Simulation summary

## CdHgS2 in C2, +2.4% biaxial strain in the (010) plane
r2SCAN meta-GGA results
lowest q = 0 optical phonon frequency ν_opt (minus sign if imaginary): 28.69 cm-1

## chalcopyrite cadmium germanium diphosphide in I-42d
HISS results
calculated band-gap energy: 2.09 eV
lab value: band gap = 1.8 eV (0 K)

## As4Ga4HgSe in R3m
SCAN+rVV10 results
calculated smallest valence-to-conduction band gap at the same k-point: 0.314 eV

## MnRh2Sb in Fm-3m, using the MnCo2Sb cell parameters
SevenNet-l3i5 (machine-learned potential) results
remark: without LO-TO splitting
highest phonon wavenumber at q = 0 (without LO–TO splitting): 262 cm-1